Rh₂S₃ (#167) by derived from HSE06 under pressure (with r²SCAN's cells and pressures) => −Δ(Eg,dir − Eg) at ΔV/V = +1% (HSE06) 1 meV
CaMgCu₂As₂ (#164) by derived from HSE06 under pressure (with r²SCAN's cells and pressures) => −Δ(Eg,dir − Eg) at ΔV/V = +1% (HSE06) 55 meV